DFT results

When the gas-phase reaction HfBr2 → HfBr + Br is calculated with PBE0-D3(BJ), the d(Hf-Br) to the leaving ligand in the reactant is 2.460 angstrom, the overall Wiberg-Mayer bond order between the leaving ligand and the rest of the complex is 1.04, the relaxed force constant of the cleaved bond, before cleavage is 204 N/m, the Q_Bader(L), L = leaving ligand, reactant geometry is -0.66 e and the unrelaxed electronic dissociation energy is 476 kJ/mol. We ran transition-state theory on rev-vdW-DF2//r²SCAN+rVV10 on dicarbonyl(cyclopentadienyl)cobalt adsorbed on a full inhibitor layer of bis(dimethylamino)dimethylsilane (bound by SiMe2(NMe2)2 + H* → SiC4H12N* + C2H7N; 0.7 per nm²) on methylated amorphous SiO2 with 2.8 × 10¹⁴ Si-CH3/cm² and 1.4 × 10¹⁴ OH/cm² (SiOCH model) (1.45 nm² cell) (remark: not checked against measurements; one patch of a glass that a learned potential made; the slab may have a lower form; with estimated vibrations) and found that its log10 of the molecular desorption rate constant in s⁻¹ at 150 °C is 12.5.